We ran DFT (PBEsol) on B2Al3NP4 [R3m] and found that its V/N is 14.6 Å³ per atom.
We ran HSE06 hybrid DFT on K2NaGeOF5 [I4mm] (+0.75% biaxial strain parallel to (110)) and found that its V/N is 14.5 Å³ per atom.